{"compound": "Si(100)-p(2×2) + 5.1 HCl/nm², adsorbed on the bare buckled-dimer surface", "system": "removal of one surface atom as SiHCl(g), 1.18 nm² supercell", "method": "RPBE//r2SCAN+rVV10", "remark": "not checked against measurements; a rebuilt layer, which a real surface needn't reach; an upper bound", "E_removal (easiest site found, any ligands from the surface) [eV]": 2.89}